{"compound": "MgGeO3 ilmenite", "method": "PBE", "ΔE_f [eV per atom]": -2.11, "measured": "MgGeO3 (phase not stated): formation enthalpy = -1208.3 kJ/mol, or -2.5046 eV/atom (298 K)"}
{"compound": "ZnCdGeSiO6", "space_group": "R3", "method": "PBE+D3(BJ)", "remark": "doubtful", "orientationally averaged effective hole mass (harmonic average) [m₀]": 2.425}
{"compound": "ordered Mo0.5W0.5S2", "space_group": "Cm", "system": "2D form, number of layers: 1", "method": "PBE+D3(BJ)", "energy of cleavage [J m⁻²]": 0.54}
{"compound": "anti-CdI2-type Ta2C", "system": "N substituting for C (NC), on 1 of 9 sublattice sites", "method": "LDA", "average DOS within approximately ±0.4 eV of the Fermi level [states/eV per atom]": 0.283}
{"compound": "r-BN", "space_group": "R3m", "system": "2D form, 2-layer-thick film", "method": "LDA", "energy of cleavage [J m⁻²]": 0.16}
{"compound": "CdI2-type MgBr2", "space_group": "P-3m1", "system": "2D form, number of layers: 1", "method": "PBE+D3(BJ)", "valence band maximum below the vacuum level [eV]": 7.33}
{"compound": "TiGeSi", "space_group": "Fdd2", "system": "(010) slab, 4.3 Å thick film", "method": "rev-vdW-DF2", "remark": "doubtful: it includes the strain energy of another functional's geometry", "surface energy [J m⁻²]": 1.71}
{"compound": "BSb", "space_group": "F-43m", "system": "(110) surface, 3.7 Å film", "method": "PBEsol", "theoretical electronic band gap [eV]": 0.72}
{"compound": "intermetallic LaCeNi5Cu5", "space_group": "Amm2", "method": "PBE", "ΔE_f [eV per atom]": -0.26}
{"compound": "MoPBr", "space_group": "P6_3mc", "system": "2D form, 2-layer-thick film", "method": "optB88-vdW", "theoretical electronic band gap [eV]": 0.00}
{"compound": "Sn3Se3S2O", "system": "2D form", "method": "PBEsol", "CBM depth below vacuum [eV]": 4.99}
{"compound": "NbWS2Se2", "space_group": "P-6m2", "system": "neutral vacancy on the S sublattice (VS), simulation box of 24 atoms", "method": "LDA", "remark": "doubtful: the average over energy may be far from the value at the Fermi level itself, and can even change the other way", "average DOS within approximately ±0.4 eV of the Fermi level [states/eV per atom]": 0.493}
{"compound": "NbW2MoSe8", "space_group": "P-6m2", "system": "neutral Mo-on-W antisite, 36-atom cell, from the pure elements", "method": "MACE-MPA-0 (machine-learned potential)", "remark": "doubtful: it includes the strain energy of another functional's geometry", "ΔE_f [eV]": -0.33}
{"compound": "orthorhombic PtGe", "system": "(100) slab, 8.7 Å thick film", "method": "PBE", "average DOS within approximately ±0.2 eV of the Fermi level [states/eV per atom]": 0.452}
{"compound": "PtGe2 (platinum germanide)", "space_group": "Pnnm", "system": "(010) slab, 9.3 Å thick film", "method": "optB88-vdW", "work function Φ [eV]": 4.65}
{"compound": "ordered Hf0.5Zr0.5O2", "space_group": "Pmmn", "system": "(100) slab, 5.4 Å thick film", "method": "PBEsol", "mean nearest-neighbour distance [angstrom]": 2.068, "film thickness (nucleus to nucleus) [angstrom]": 3.784, "closest atom–atom distance [angstrom]": 2.023}
{"compound": "A15 Mo3Ga", "space_group": "Pm-3n", "system": "Si substituting for Ga, 1 in 8", "method": "r2SCAN", "average DOS within approximately ±0.4 eV of the Fermi level [states/eV per atom]": 0.433}
{"compound": "α-SnO", "space_group": "P4/nmm", "system": "2D form, number of layers: 1", "method": "revPBE+D3", "theoretical minimum vertical band gap [eV]": 3.269, "measured": "bulk SnO (P4/nmm): smallest direct gap = 2.27 eV"}
{"compound": "Zn2PBr", "space_group": "R3m", "system": "2D form, number of layers: 1", "method": "HSE06", "theoretical electronic band gap [eV]": 1.27}
{"compound": "SnSi2Ge3", "space_group": "P3m1", "system": "As substituting for Ge (AsGe) (next to 1 Si and 3 Sn), on 1 of 12 sublattice sites", "method": "PBE", "remark": "doubtful", "average DOS within approximately ±0.4 eV of the Fermi level [states/eV per atom]": 0.163}
{"compound": "ordered Mg0.5Zn0.5Se", "space_group": "P3m1", "system": "(11-20) slab, 6.1 Å thick film", "method": "PBE+D4", "CBM depth below vacuum [eV]": 3.39}
{"compound": "ordered Mg0.75Cd0.125Hg0.125F2", "space_group": "C2/m", "method": "r2SCAN", "remark": "doubtful", "orientationally averaged effective hole mass (harmonic average) [m₀]": 6.484}
{"compound": "ordered TiS0.25Se1.75", "space_group": "Pm", "system": "P substituting for Se (PSe) (site 7 of 7), on 1 of 28 sublattice sites", "method": "PET-OMat-S (machine-learned potential)", "remark": "doubtful: it includes the strain energy of another functional's geometry", "energy of substitution [eV]": 0.74}
{"compound": "NaTl-type LiZn", "space_group": "Fd-3m", "system": "(111) surface, 17.8 Å film", "method": "WC", "remark": "doubtful: it includes the strain energy of another functional's geometry", "surface energy [J m⁻²]": 0.75}